Computed values

Calculations on Cu in an interstitial position in aragonite CaCO3 (Pnma) with r2SCAN with HSE06 band edges (remark: further charges may be stable) yield a ZPL (e⁻ capture at q = +2) of 4.83 eV, a relaxation energy E_rel (electron capture, initial charge +2) of 1.66 eV, a ⟨ħω⟩ (e⁻ capture, initial q = +2) of 69 meV, a configuration-coordinate crossing-point barrier for electron capture by the +2 charge state of 1.52 eV, a photoluminescence peak energy for radiative recombination of a conduction-band electron with the defect in charge state +2 of 3.18 eV and a PL FWHM (300 K, electron capture, initial charge +2) of 0.85 eV.
With r2SCAN with HSE06 band edges, we obtain for Sn on Sb's site in RhSb2 (P21/c) (site 4e at 0.16 0.14 0.83) an acceptor level (0/−1) above Ev of 0.00 eV and an acceptor level (0/−1) below Ec of 0.11 eV.
Calculations on a Mg atom occupying an In lattice site in InGa7As8 (F-43m) with DD-RSH-CAM yield an acceptor level (0/−1) above Ev of 0.03 eV and an acceptor level (0/−1) below Ec of 1.16 eV.
Calculations on BaLu2O4(101) surface (Pnma) (terminated by Lu over BaO) with DFT-r2SCAN yield a γ_surf of 2.17 J/m².
Calculations on an isolated P impurity in alpha-MoSi2 with DFT-r2SCAN (remark: it replaces Si) yield a solution energy at the solubility limit of 0.46 eV and a volume difference relative to the pure host of -0.6 Å³ per solute atom.
Calculations on antisite S on the Ge sublattice in SnGeS3 (P21/c) with r2SCAN+rVV10 with HSE06 band edges yield a transition level (+2/0) above Ev of 0.58 eV, a transition level (+2/0) below Ec of 1.59 eV, an acceptor level (0/−1) above Ev of 0.67 eV, an acceptor level (0/−1) below Ec of 1.50 eV, a double acceptor level (−1/−2) above Ev of 0.83 eV and a double acceptor level (−1/−2) below Ec of 1.33 eV.
With DFT-r2SCAN, we obtain for the (110) surface of Ca3Ga2N4 (C2/c) (ending in Ca over N, from the bulk band edges) a conduction band minimum below the vacuum level of 0.33 eV.
With DFT-r2SCAN, we obtain for Sr3Pt2O6(001) surface (C2/c) (terminated by O over SrPt and, on the other side, terminated by Sr over O) a mean surface energy γ of 1.39 J/m² and an isotropic part of the mean tensile surface stress of 0.9 N/m.
With r2SCAN+rVV10, we obtain for the (101) surface of AgCu2TaSe4 (P-42m) (ending in half a plane of AgCuSe2 over Se, from the bulk band edges) a conduction band minimum below the vacuum level of 3.61 eV.
Calculations on the (111) surface of Cs3U2O6(PO4) (C2/c) (terminated by Cs0.5O (out of CsO) over Cs and, on the other side, terminated by O over 0.5 Cs (out of CsO) and O) with DFT-r2SCAN yield a mean surface energy γ of 0.55 J/m², a filled surface-state position with respect to the VB maximum of 0.88 eV, an empty surface state depth below EC of 0.54 eV and an isotropic part of the mean tensile surface stress of 0.4 N/m.
Calculations on Sc migration by the interstitial mechanism in Sc3MgIn (Cmcm) (path: the easiest) with r2SCAN on a learned potential's paths yield an activation barrier for hopping of 0.00 eV.
With DFT-HSE06, we obtain for beta-SrHfS3(010) surface (terminated by S over Hf, from the bulk band edges) a conduction band minimum below the vacuum level of 4.60 eV.
With r2SCAN+rVV10 with HSE06 band edges, we obtain for a Co atom occupying a Cu lattice site in Cu2HgSiTe3S (Cm) (remark: further charges may be stable) a ZPL (e⁻ capture at q = +1) of 0.42 eV, a relaxation energy E_rel (electron capture, initial charge +1) of 0.17 eV, a ⟨ħω⟩ (e⁻ capture, initial q = +1) of 21 meV, a lower-bound Huang-Rhys factor for capture of an electron by the defect with charge +1 of 8.1, a configuration-coordinate crossing-point barrier for electron capture by the +1 charge state of 0.09 eV and a photoluminescence peak energy for radiative recombination of a conduction-band electron with the defect in charge state +1 of 0.24 eV.
Calculations on Ba2Ta2O7(010) surface (Cmcm) (terminated by 2 O over Ba) with DFT-r2SCAN yield a computed surface band gap of 3.30 eV.
With DFT-r2SCAN, we obtain for MgHfRhIr(100) surface (F-43m) (terminated by half a plane of RhIr over MgHf) a WF of 3.93 eV.
With r2SCAN+rVV10, we obtain for a self-trapped hole in AgIn3P2Se2 (P-4m2) (remark: no self-trapped carrier was found) a self-trapping energy of 0.00 eV.
With DFT-r2SCAN, we obtain for La5Si3N9(111) surface (Cmce) (terminated by N over N (out of SiN), Si, half a plane of N, Si (out of SiN), LaN, N, N and La) a γ_surf of 1.52 J/m².
With r2SCAN with HSE06 band edges, we obtain for S on Zn's site in Zn2SeS (R3m) (site 3a at 0 0 0) (remark: further charges may be stable) a double donor level (+2/+1) above Ev of 0.13 eV, a double donor level (+2/+1) below Ec of 2.48 eV, a donor level (+1/0) above Ev of 0.54 eV, a donor level (+1/0) below Ec of 2.08 eV, a transition level (0/−2) above Ev of 1.58 eV and a transition level (0/−2) below Ec of 1.03 eV.
Calculations on beta-PaH3 with DFT-r2SCAN yield a N(EF) with SOC of 0.79 per eV per atom.
Calculations on a F atom occupying a S lattice site in InAsS3 (Cmc21) (4a (0, 0.41, 0.32), allowed μi giving the lowest defect ΔHf) with r2SCAN+rVV10 with HSE06 band edges yield a defect formation energy of the +1 charge state for EF at the valence band edge of -0.29 eV and a defect formation energy of the -1 charge state for EF at the valence band edge of 1.78 eV.
Calculations on Fe3Co4Ge2(10-10) surface (P-3m1) (terminated by FeCoGe over FeCo2) with DFT-r2SCAN yield a surface relaxation Δz of the outer Fe atoms (relative to the slab center, outward positive) of -0.12 Å, a surface relaxation Δz of the outer Co atoms (relative to the slab center, outward positive) of -0.13 Å and a surface relaxation Δz of the outer Ge atoms (relative to the slab center, outward positive) of -0.01 Å.
With DFT-HSE06, we obtain for a Sm atom occupying a Cd lattice site in Ag4CdSi2S7 (Cc) (remark: 4f levels left out) a transition level (+1/−1) above Ev of 2.18 eV and a transition level (+1/−1) below Ec of 0.20 eV.
With DFT-r2SCAN, we obtain for YAuGe(10-12) surface (P63mc) (terminated by Au over Ge and 2 Y) a WF of 3.70 eV.
With DFT-r2SCAN, we obtain for SmCrB4(211) surface (Pbam) (terminated by 2 B over SmCrB2) a γ_surf of 2.42 J/m².